| compound | symmetry | system | theory | remark | result |
|---|---|---|---|---|---|
| (1 0 0)-oriented ScZrTiAl surface | P4/nmm | 10.4 Å thick film | r2SCAN+SOC | - | workfunction 3.57 eV |
| Mo8Ga40Ge | R-3 | neutral Ga vacancy (site 1 of 8), 49-atom cell, from the pure elements | r²SCAN | doubtful | energy of formation 0.58 eV |
| ordered Cd0.875Hg0.125O | Cmmm | - | r2SCAN+D3(BJ) | - | density 8.769 g/cm^3; mean distance to the closest neighbouring atom 2.337 Å; unit-cell edge length a 6.678 Å; b-axis lattice constant 9.471 Å; c 6.680 Å; mean separation ⟨d⟩ between mercury and its 2 closest neighbors 2.405 Å |
| (11-20)-oriented CaLa2P surface | R-3m | 4.0 Å thick film | r²SCAN | - | surface energy σ 0.80 J m⁻² |
| ScMnGe | I4/mmm | - | r²SCAN | - | net magnetization 1.26 Bohr magnetons per atom |
| Pt7Sn | Fm-3m | neutral Pt vacancy (next to 12 Pt), 32-atom simulation cell | WC | - | density of states within about 0.4 eV of the Fermi energy 1.035 states/eV per atom |
| RbNa2Au3Bi2 | R-3m | - | LAK | - | calculated largest energy gap near the Fermi level 0.424 eV; calculated electronic gap between occupied and empty levels 0.424 eV |
| MoPt5 | Cmmm | - | TM | doubtful: it includes the strain energy of another functional's geometry | formation energy per atom -0.19 eV/atom |
| MoWCoNi2Si4 | Cm | - | r²SCAN | - | density of states within about 0.4 eV of the Fermi energy 0.461 states/eV per atom; isotropic shear modulus μ (Hill approximation) 74.87 GPa; Young's modulus (Voigt–Reuss–Hill average) 199.1 GPa; ΔE_mix vs. Imm2 W2CoNi2Si4 and Imm2 Mo2CoNi2Si4 0.621 meV per atom; ν_VRH 0.330; longitudinal sound velocity v_l (polycrystalline) 6.247 km s⁻¹ |
| ScAl2 | P6/mmm | (11-20) surface, 6.7 Å film | PET-OMat-S (machine-learned potential) | - | surface energy σ 1.21 J m⁻² |
| ScSbSe3 | - | two-dimensional (2D) nanosheet | DFT-LDA | - | E_vac − E_VBM 5.66 eV |
| LaCo2Zn5 | Immm | - | r2SCAN+rVV10 | - | density of states within about 0.4 eV of the Fermi energy 0.614 states/eV per atom |